First-principles data

| compound | system | theory | remark | result |
|---|---|---|---|---|
| gas-phase formation of SiHCl2I and HCl from SiHCl3 and HI by protonolysis | - | PBE0-D3(BJ)//ωB97X-D3(BJ) | - | ΔH_rxn at 298 K 15.3 kJ/mol |
| gas-phase reaction MoOCl4 + cyclo[OSiH2OSiH2OSiH2] → MoO(OSiH2OSiH2OSiH2Cl)Cl3 | second reactant: a molecular model of a siloxane ring of three Si; surface modeled: silica | r²SCAN-D4//ωB97X-D3(BJ) | not checked against measurements; the new group bends back onto the metal, which a surface may not allow | ΔH_rxn at 298 K -37.5 kJ/mol |
| the gas-phase reaction SiBr3Cl → SiBr2Cl + Br | - | optB88-vdW//PBE0-D3(BJ) | - | enthalpy of reaction at 298 K 346.7 kJ/mol |
| gas-phase reaction BHI2 → BI + HI | - | PBE0-D3(BJ) | not checked against measurements | enthalpy of reaction at 298 K 356.6 kJ/mol; entropy of reaction at 298 K and 1 bar 133 J/(mol K) |